Calculated properties

V2Cr2C3(130) (#63) | r²SCAN | E_vac − E_F 4.36 eV